DFT results

* monoclinic LaLuSeS (Cm, monoclinic): HSE12s computed band gap 0.0 eV
* cubic CrIr3 (Pm-3m, cubic): PBEsol+SOC computed band gap 0.0 eV
* tetragonal Na2LiAlI4 (I4/mmm, tetragonal): HISS+SOC computed band gap 1.8 eV
* cubic CaAl2La (Fm-3m, cubic): MN12-L computed band gap 0.0 eV
* cubic SrAlF6 (Fm-3m, cubic): HSEsol computed band gap 0.0 eV
* orthorhombic CN (Pnnm, orthorhombic), biaxial ε∥ = -4.5%, (010) plane: HSE06 computed band gap 5.7 eV
* trigonal InGaP2 (P3m1, trigonal), 0.5 GPa: HSE06@PBE computed band gap 1.4 eV; vs experiment: InGaP2 (phase not stated) at ambient pressure: band gap = 1.8 eV
* tetragonal Mg2SeTe (I-42d, tetragonal), biaxial ε∥ = +1.5%, (100) plane: evGW0@PBEsol computed band gap 3.6 eV